formula; system; theory; remark; potential energy of interaction with the atoms 1 Å apart [eV]; potential energy of interaction with the atoms 1.1 Å apart [eV]
an isolated pair of neutral Os and Hg atoms; lowest electronic state found, relative to the separate atoms; scalar-relativistic r2SCAN; not checked against measurements; 340.3; 214.6